First-principles data

RuTiSi (Pnma) by LDA (remark: doubtful: it includes the strain energy of another functional's geometry) -> heat of formation -0.8 eV atom⁻¹
Hf2AsP (R-3m) by HSE (remark: doubtful: it includes the strain energy of another functional's geometry) -> heat of formation -1.2 eV atom⁻¹